Computed values

When a Ga atom (neighbours O at 1.82, 1.84, 1.88 and 1.89 Å; nearest metal Zn at 3.06 Å; 4.66 Å from the defect) at an O vacancy (charge +1; the missing O was bonded to 2 Ga and 2 Zn; nearest metals Ga at 1.8 Å, Ga at 2.0 Å, Zn at 2.5 Å, Zn at 2.5 Å and Zn at 2.8 Å) in amorphous Ga-Zn mixed oxide with a molar Ga-to-Zn ratio of 2:1 is calculated with HSE06 on r²SCAN geometries (remark: not checked against measurements; a learned potential made the glass; this method's Ga and In couplings were 30 to 70% too small in two measured radicals; the isotropic part lacks core polarization; this form is never the stable one in HSE06), the isotropic hyperfine parameter for ⁶⁹Ga is 27.3 MHz, the ⁶⁹Ga principal hyperfine coupling (smallest in magnitude) is 26.5 MHz, the intermediate-magnitude principal component of the gallium-69 hyperfine interaction is 26.6 MHz and the ⁶⁹Ga hyperfine tensor eigenvalue of greatest magnitude is 28.9 MHz.
We ran LAK on r²SCAN geometries on a Ga atom (neighbours O at 1.82, 1.84 and 1.86 Å; nearest metal Zn at 3.13 Å; 1.84 Å from the defect) with the most spin in its sphere at an O vacancy (charge +1; the missing O was bonded to 1 Ga and 2 Zn; nearest metals Ga at 1.8 Å, Zn at 2.0 Å, Zn at 2.2 Å, Zn at 3.0 Å and Ga at 3.6 Å) in low-density a-InGaZnO4 (ρ = 5.24 g/cm³) (remark: not checked against measurements; a learned potential made the glass; the isotropic part lacks core polarization; this form is never the stable one in HSE06) and found that its isotropic hyperfine parameter for ⁶⁹Ga is 1348 MHz, its ⁶⁹Ga principal hyperfine coupling (smallest in magnitude) is 1287 MHz, its intermediate-magnitude principal component of the gallium-69 hyperfine interaction is 1291 MHz and its ⁶⁹Ga hyperfine tensor eigenvalue of greatest magnitude is 1466 MHz.
When a Ga atom (neighbours O at 1.80, 1.83, 1.87 and 1.91 Å; nearest metal Zn at 3.05 Å; 4.17 Å from the defect) at an O vacancy (charge +1; the missing O was bonded to 1 In, 1 Ga and 1 Zn; nearest metals Ga at 1.7 Å, Zn at 2.0 Å, In at 2.5 Å, Ga at 3.1 Å and In at 3.5 Å) in amorphous 1:3:2 indium-gallium-zinc oxide is calculated with LAK on r²SCAN geometries (remark: not checked against measurements; a learned potential made the glass; the isotropic part lacks core polarization; this form is never the stable one in HSE06), the isotropic hyperfine parameter for ⁶⁹Ga is 51.4 MHz, the ⁶⁹Ga principal hyperfine coupling (smallest in magnitude) is 46.9 MHz, the intermediate-magnitude principal component of the gallium-69 hyperfine interaction is 47.1 MHz and the ⁶⁹Ga hyperfine tensor eigenvalue of greatest magnitude is 60.3 MHz.
When a Ga atom (neighbours O at 1.82, 1.88 and 1.88 Å; nearest metal Ga at 3.15 Å; 1.83 Å from the defect) with the most spin in its sphere at an O vacancy (charge +1; the missing O was bonded to 3 Ga; nearest metals Ga at 1.8 Å, Ga at 1.9 Å, Ga at 2.2 Å, Ga at 3.4 Å and Ga at 3.5 Å) in a-Ga2O3 is calculated with r²SCAN (remark: not checked against measurements; a learned potential made the glass; this method's Ga and In couplings were 30 to 70% too small in two measured radicals; the isotropic part lacks core polarization; this form is never the stable one in HSE06), the isotropic hyperfine parameter for ⁶⁹Ga is 2505 MHz, the ⁶⁹Ga principal hyperfine coupling (smallest in magnitude) is 2429 MHz, the intermediate-magnitude principal component of the gallium-69 hyperfine interaction is 2430 MHz and the ⁶⁹Ga hyperfine tensor eigenvalue of greatest magnitude is 2657 MHz.
When a Ga atom (neighbours O at 1.85, 1.88 and 1.90 Å; nearest metal Ga at 3.14 Å; 1.73 Å from the defect) with the most spin in its sphere at an O vacancy (charge +1; the missing O was bonded to 2 Ga and 1 Zn; nearest metals Ga at 1.7 Å, Ga at 2.2 Å, Ga at 3.1 Å, Zn at 3.3 Å and Zn at 3.4 Å) in amorphous 1:1:2 indium-gallium-zinc oxide is calculated with HSE06 on r²SCAN geometries (remark: not checked against measurements; a learned potential made the glass; this method's Ga and In couplings were 30 to 70% too small in two measured radicals; the isotropic part lacks core polarization; this form is never the stable one in HSE06), the isotropic hyperfine parameter for ⁶⁹Ga is 1529 MHz, the ⁶⁹Ga principal hyperfine coupling (smallest in magnitude) is 1475 MHz, the intermediate-magnitude principal component of the gallium-69 hyperfine interaction is 1477 MHz and the ⁶⁹Ga hyperfine tensor eigenvalue of greatest magnitude is 1635 MHz.
When a Ga atom (neighbours O at 1.81, 1.85 and 1.94 Å; nearest metal Ga at 2.97 Å; 1.79 Å from the defect) with the most spin in its sphere at an O vacancy holding two H (charge +1; as H2; the missing O was bonded to 1 In and 2 Ga; nearest metals Ga at 1.8 Å, In at 2.1 Å, Ga at 3.0 Å, Ga at 3.0 Å and Ga at 3.2 Å) in amorphous In-Ga mixed oxide with a molar In-to-Ga ratio of 1:1 is calculated with LAK on r²SCAN geometries (remark: not checked against measurements; a learned potential made the glass; it may ionize in a larger cell; the isotropic part lacks core polarization; this form is never the stable one in HSE06), the isotropic hyperfine parameter for ⁶⁹Ga is 1948 MHz, the ⁶⁹Ga principal hyperfine coupling (smallest in magnitude) is 1885 MHz, the intermediate-magnitude principal component of the gallium-69 hyperfine interaction is 1887 MHz and the ⁶⁹Ga hyperfine tensor eigenvalue of greatest magnitude is 2071 MHz.
We ran r²SCAN on a Ga atom (neighbours O at 1.82, 1.84, 1.87 and 1.88 Å; nearest metal Ga at 3.08 Å; 4.63 Å from the defect) at an O vacancy (charge +1; the missing O was bonded to 3 Ga; nearest metals Ga at 1.8 Å, Ga at 2.1 Å, Ga at 2.6 Å, Ga at 3.1 Å and Ga at 3.1 Å) in amorphous Ga-Zn mixed oxide with a molar Ga-to-Zn ratio of 5:1 (remark: not checked against measurements; a learned potential made the glass; this method's Ga and In couplings were 30 to 70% too small in two measured radicals; the isotropic part lacks core polarization; this form is never the stable one in HSE06) and found that its isotropic hyperfine parameter for ⁶⁹Ga is 90.6 MHz, its ⁶⁹Ga principal hyperfine coupling (smallest in magnitude) is 88.2 MHz, its intermediate-magnitude principal component of the gallium-69 hyperfine interaction is 88.2 MHz and its ⁶⁹Ga hyperfine tensor eigenvalue of greatest magnitude is 95.3 MHz.
When the metal with the most spin at interstitial H (charge 0; with a neutral H atom or a hole on O) in amorphous In-Ga mixed oxide with a molar In-to-Ga ratio of 1:5 is calculated with HSE06 on r²SCAN geometries (remark: not checked against measurements; a learned potential made the glass; this method's Ga and In couplings were 30 to 70% too small in two measured radicals; the isotropic part lacks core polarization; such forms are almost never the stable ones; most sites aren't minima in HSE06), the isotropic ⁶⁹Ga hyperfine coupling (mean over 5 sites where that is Ga) is -84.0 MHz, the isotropic ⁶⁹Ga hyperfine coupling (lowest of 5 sites where that is Ga) is -123 MHz, the isotropic ⁶⁹Ga hyperfine coupling (highest of 5 sites where that is Ga) is 14.0 MHz and the scatter (1σ) of the isotropic ⁶⁹Ga hyperfine coupling (over 5 sites where that is Ga) is 57.0 MHz.
When a Ga atom (neighbours O at 1.84, 1.85 and 1.87 Å; nearest metal Zn at 2.91 Å; 1.74 Å from the defect) with the most spin in its sphere at an O vacancy (charge +1; the missing O was bonded to 1 Ga and 3 Zn; nearest metals Ga at 1.7 Å, Zn at 1.9 Å, Zn at 2.5 Å, Zn at 2.7 Å and Ga at 3.2 Å) in amorphous Ga-Zn mixed oxide with a molar Ga-to-Zn ratio of 1:5 is calculated with r²SCAN (remark: not checked against measurements; a learned potential made the glass; this method's Ga and In couplings were 30 to 70% too small in two measured radicals; the isotropic part lacks core polarization; this form is never the stable one in HSE06), the isotropic hyperfine parameter for ⁶⁹Ga is 2019 MHz, the ⁶⁹Ga principal hyperfine coupling (smallest in magnitude) is 1949 MHz, the intermediate-magnitude principal component of the gallium-69 hyperfine interaction is 1951 MHz and the ⁶⁹Ga hyperfine tensor eigenvalue of greatest magnitude is 2158 MHz.
When a Ga atom (neighbours O at 1.85, 1.90 and 1.90 Å; nearest metal Zn at 2.89 Å; 1.77 Å from the defect) with the most spin in its sphere at an O vacancy (charge +1; the missing O was bonded to 2 Ga and 2 Zn; nearest metals Ga at 1.8 Å, Ga at 1.8 Å, Zn at 2.3 Å, Zn at 2.4 Å and Zn at 3.5 Å) in amorphous Ga-Zn mixed oxide with a molar Ga-to-Zn ratio of 1:1 is calculated with LAK on r²SCAN geometries (remark: not checked against measurements; a learned potential made the glass; the isotropic part lacks core polarization; this form is never the stable one in HSE06), the isotropic hyperfine parameter for ⁶⁹Ga is 1977 MHz, the ⁶⁹Ga principal hyperfine coupling (smallest in magnitude) is 1912 MHz, the intermediate-magnitude principal component of the gallium-69 hyperfine interaction is 1915 MHz and the ⁶⁹Ga hyperfine tensor eigenvalue of greatest magnitude is 2104 MHz.
When a Ga atom (neighbours O at 1.93, 1.94, 1.99 and 2.09 Å; nearest metal Zn at 2.90 Å; 1.97 Å from the defect) with the most spin in its sphere at an O vacancy (charge +1; the missing O was bonded to 1 In, 1 Ga and 1 Zn; nearest metals Ga at 2.0 Å, Zn at 2.0 Å, In at 2.9 Å, Ga at 3.1 Å and Ga at 3.2 Å) in amorphous 1:2:1 indium-gallium-zinc oxide is calculated with HSE06 on r²SCAN geometries (remark: not checked against measurements; a learned potential made the glass; this method's Ga and In couplings were 30 to 70% too small in two measured radicals; the isotropic part lacks core polarization; this form is never the stable one in HSE06), the isotropic hyperfine parameter for ⁶⁹Ga is 1868 MHz, the ⁶⁹Ga principal hyperfine coupling (smallest in magnitude) is 1799 MHz, the intermediate-magnitude principal component of the gallium-69 hyperfine interaction is 1800 MHz and the ⁶⁹Ga hyperfine tensor eigenvalue of greatest magnitude is 2004 MHz.
We ran HSE06 on r²SCAN geometries on a Ga atom (neighbours O at 1.80, 1.87 and 1.88 Å; H at 1.67 Å; nearest metal Zn at 3.04 Å; 1.67 Å from the defect) at an O vacancy holding one H (charge 0; as H on metal; the missing O was bonded to 3 In and 1 Ga; nearest metals In at 2.0 Å, Ga at 2.1 Å, In at 2.2 Å, In at 2.3 Å and Zn at 3.2 Å) in amorphous In-Ga-Zn oxide (In:Ga:Zn = 3:1:2) (remark: not checked against measurements; a learned potential made the glass; it may ionize in a larger cell; this method's Ga and In couplings were 30 to 70% too small in two measured radicals; the isotropic part lacks core polarization; this form is never the stable one in HSE06) and found that its isotropic hyperfine parameter for ⁶⁹Ga is 201 MHz, its ⁶⁹Ga principal hyperfine coupling (smallest in magnitude) is 184 MHz, its intermediate-magnitude principal component of the gallium-69 hyperfine interaction is 185 MHz and its ⁶⁹Ga hyperfine tensor eigenvalue of greatest magnitude is 234 MHz.